Computed values

Formula	Symmetry	System	Theory	Result	experimental value
ordered GaP₀.₂₅As₀.₅Sb₀.₂₅	R3m	at the lattice parameters of Al₄PAs₂Sb	GGA-PBEsol	mean distance to the nearest neighbour 2.449 Å; mean distance from the Ga site to its 4 nearest neighbours 2.492 Å	-
alpha-quartz SiO₂	P3₁21	+2.25% equibiaxial strain in (0001), other strain components zero	HSE06@PBE	theoretical band gap 7.54 eV	unstrained SiO2 (quartz, P3121): band gap = 9.0 eV (approximate)
Ag₃IBr₂	P3̄m1	-	GFN1-xTB (tight binding)	volume 26.4 Å³ per atom	-
wurtzite MgS	P6₃mc	-	HSE	theoretical smallest direct gap 4.548 eV	-